DFT results

crystal	symmetry	system	theory	remark	result
trigonal YScInN$_{3}$	P3m1, trigonal	-	DFT (PBE)	-	elastic constant C33 325.8 GPa; elastic constant C44 79.08 GPa
orthorhombic perovskite BaTiO$_{3}$	-	uniaxially strained by +1.5% along [001], zero transverse strain	rigid-ion Morse (force field)	doubtful	energy relative to the unstrained cell 2.681 meV/atom; uniaxial stress, positive in tension 4.396 GPa
Ag2SnSi	Pmn21	-	PET-MAD-S 1.6 (machine-learned potential)	-	shear modulus (Hill average) 12.63 GPa; Young's modulus (Hill average) 35.75 GPa; Poisson's ratio (Hill average) 0.415; longitudinal speed of sound in a polycrystal 3.390 km/s; transverse speed of sound in a polycrystal 1.293 km/s; elastic Debye temperature 161.1 K
ScCu2InO4	C2/m	+3% uniaxial strain along [001]	DFT (PBEsol)	doubtful	mean electronic relative permittivity 5.708; long-wavelength refractive index (mean over directions) 2.389